Computed values

Calculations on Ne_i in monoclinic BeCN2 [#14] with the study of a defect (r2SCAN, against HSE06's band edges) yield a defect formation energy at mid-gap under the most favorable growth conditions of 3.89 eV and an energy to form the interstitial from its elemental reservoir at a mid-gap Fermi level of 3.89 eV. With the study of a defect (r2SCAN, against HSE06's band edges, with one trapped carrier's self-interaction removed), we obtain for B on Si's site in AgInSi2O6 [C2/c] a defect formation energy at mid-gap under the most favorable growth conditions of 0.84 eV. With the study of a defect (r2SCAN, against HSE06's band edges), we obtain for interstitial H in Sr6CaAl4O12Te [P4/mmm] a defect formation energy at mid-gap under the most favorable growth conditions of -0.05 eV. With the study of a defect (r2SCAN+rVV10, against HSE06's band edges), we obtain for interstitial H in Cu4Ga3BTe8 [C2] a defect formation energy at mid-gap under the most favorable growth conditions of 1.76 eV. Calculations on Si_P in monoclinic KMg2PTe [#12] with the study of a defect (r2SCAN, against HSE06's band edges) yield a defect formation energy at mid-gap under the most favorable growth conditions of 1.42 eV, an acceptor-related emission peak energy of 1.01 eV and a classical capture barrier height in the configuration coordinate diagram of 0.59 eV. Calculations on H_i in tetragonal KB5C [#99] with the study of a defect (r2SCAN+rVV10, against HSE06's band edges) yield a defect formation energy at mid-gap under the most favorable growth conditions of 2.24 eV and an E_f(H_i⁺, EF = E_VBM) of 1.44 eV. Calculations on H_i in cubic InGa3Sb4 [#215] with the study of a defect (r2SCAN+rVV10, against HSE06's band edges) yield a defect formation energy at mid-gap under the most favorable growth conditions of 1.90 eV. Calculations on Cu_Ga in monoclinic Zn2GaPN4 [#4] with the study of a defect (r2SCAN, against HSE06's band edges) yield a defect formation energy at mid-gap under the most favorable growth conditions of 3.11 eV. With the study of a defect (r2SCAN, against HSE06's band edges), we obtain for Cu_i in tetragonal HfGeO4 (hafnium germanate) [#88] a defect formation energy at mid-gap under the most favorable growth conditions of 4.05 eV and an E_f(Cu_i) at EF = E_VBM + Eg/2 with μ_Cu at its elemental value of 4.05 eV. Calculations on H_i in orthorhombic ZnBe3Te4 [#31] with the study of a defect (r2SCAN+rVV10, against HSE06's band edges) yield a defect formation energy at mid-gap under the most favorable growth conditions of 1.60 eV. With the study of a defect (r2SCAN, against HSE06's band edges), we obtain for Ga on Si's site in Be2Al5Si2As9 [C2221] a defect formation energy at mid-gap under the most favorable growth conditions of -0.24 eV. Calculations on interstitial Cu in SrZrO3 [Pnma] with the study of a defect (r2SCAN, against HSE06's band edges) yield a defect formation energy at mid-gap under the most favorable growth conditions of 2.69 eV and an E_f(Cu_i) at EF = E_VBM + Eg/2 with μ_Cu at its elemental value of 2.69 eV.